compound	case	functional	remark	quadrupole coupling C_Q of ¹⁷O [MHz]
low-density a-InGaZnO4 (ρ = 4.75 g/cm³)	O atom (bonded to 2 Ga and 1 Zn; 3.00 Å from the defect) at interstitial H (charge +1; as a hydroxyl; nearest metals Ga at 2.4 Å, In at 2.6 Å, Zn at 2.8 Å, Ga at 3.2 Å and Zn at 3.3 Å)	HSE06 on r2SCAN geometries	such values missed their lab check; a learned potential made the glass; the sign means little, as η is near 1	5.16
amorphous InGaZnO_x (In/Ga/Zn molar ratio 4/2/3)	O atom (bonded to 2 In and 1 Ga at 1.88 to 2.22 Å), defect-free, quenched sample 3	HSE06 on r2SCAN geometries	such values missed their lab check; a learned potential made the glass	2.96